- monoclinic intermetallic ReRh6Ir4 (C2/m): r²SCAN net magnetic moment 0.00 μB/atom
- Cs3ZnH5 (I4/mcm): PET-MAD corrected by r2SCAN, by classical dynamics (remark: an upper limit) log10 of H's tracer diffusion coefficient (or its upper limit) at 600 K with 2% of its sites empty, in dynamics under a potential corrected by DFT -7.92 cm²/s, log ionic conductivity of H (or its upper limit) at 600 K with 2% of its sites empty -3.11 log₁₀ of S/cm
- rhombohedral sodium hexafluoroplumbate (R-3): r2SCAN+rVV10, averaged at 300 K mean hole mass 14.19 mₑ
- Al2GaInP4 (thickness 1.4 µm, doping 3e16 cm⁻³): diode avalanche simulation with ionisation coefficients from HSE06-matched PBE bands and PBE phonons breakdown voltage 67.0 V
- orthorhombic calcium indium iodide (CaInI3) (Cmcm): HSE calculated band gap 3.70 eV
- Rb5TeCl3 (R3m): r²SCAN formation energy -1.81 eV/atom
- rhombohedral cesium barium tungsten oxide (Cs2BaW2O8) (R-3m): r²SCAN formation energy -2.60 eV/atom
- tetragonal Ba3In2O5Se (P4/mmm): r²SCAN binding energy of a hydrogen-like donor 4.22 meV, orbital radius of a hydrogen-like donor 55.3 Å, static permittivity that screens a point charge 31.1